Simulation summary

Rh3Ni (space group I4/mmm) by PET-OMat-S (machine-learned potential) => elastic constant C44 157.6 GPa, Poisson's ratio (Hill average) 0.280, longitudinal speed of sound in a polycrystal 5.883 km/s, transverse speed of sound in a polycrystal 3.254 km/s, elastic Debye temperature 455.3 K